Simulation summary

Calculations on a Cd-for-Al substitution in sapphire (Al2O3) (charge 0, spin 1/2, about C1 symmetry, nucleus: O with 3 Al at 1.82 to 1.95 Å and 1 Cd at 2.23 Å, 2.67 Å from the atom with the most spin) with HSE06 yield an isotropic hyperfine interaction with the oxygen-17 nucleus of -4.18 MHz, an electron–nuclear dipolar coupling constant T for ¹⁷O (A∥ = A_iso + 2T) of -9.55 MHz, an integrated spin magnetization in the atom's Voronoi volume of 0.053 electrons, a l = 0 projected spin population in the atom's PAW sphere of 0.001 electrons and a l = 1 component of the spin population in the atom's PAW sphere of 0.048 electrons.
Calculations on a short-circuited metal-ferroelectric-metal capacitor of P4mm PbTiO3(001) with RuO2-terminated SrRuO3(001) as the metal (film of 17 cation layers ending in PbO, SrRuO3 (cubic perovskite) electrodes matched to the film's in-plane lattice, ideal abrupt monodomain model, La substituted for every terminal cation at the top interface, polarized toward the bottom interface) with r2SCAN+rVV10 (remark: not checked against measurements; carriers spilled into the film in r2SCAN+rVV10, so barriers and fields reflect a pinned band edge, not the interface) yield a film-center-to-bulk ratio of out-of-plane polarization of 87 %.
With LAK on r2SCAN geometries, we obtain for an O atom (bonded to 2 Ga and 2 Zn; 2.87 Å from the defect) at interstitial H (charge +1; as a hydroxyl; nearest metals Ga at 2.3 Å, Zn at 2.4 Å, Zn at 2.4 Å, Ga at 2.7 Å and Ga at 3.0 Å) in amorphous phase of In-Ga-Zn-O with 1:4:1 cation stoichiometry (remark: such values missed their lab check; a learned potential made the glass) a ¹⁷O C_Q of 4.10 MHz.
Calculations on an O atom (bonded to 1 In, 1 Ga and 2 Zn at 1.88 to 2.11 Å) in amorphous phase of In-Ga-Zn-O with 2:3:1 cation stoichiometry (pristine, quenched model 7) with r²SCAN (remark: such values missed their lab check; a learned potential made the glass) yield a ¹⁷O C_Q of -1.38 MHz and a quadrupole asymmetry parameter η of 0.85.